Calculated properties

A surface Y atom (bonded to 5 O, and to Cl of the adsorbate; 1.5 Å below the adsorbate-free surface's top heavy atom) beside reacted SiMe3Cl (split into C3H9Si (on O) and Cl (on Y)) on fluorinated bixbyite Y2O3(111), with 3.1 bridging F per nm² (coverage 0.52 per nm²) was studied in HSE06 ΔSCF on r2SCAN+rVV10 geometries (remark: its lab check passed, but had no case like this; its calibration, in a metal, may not carry over; other products may be lower; less sure for a transition metal in a compound), where its core-level Y 3d5/2 binding energy (from the vacuum level of the adsorbate-free surface, calibrated to one measured line) equals 161.22 eV.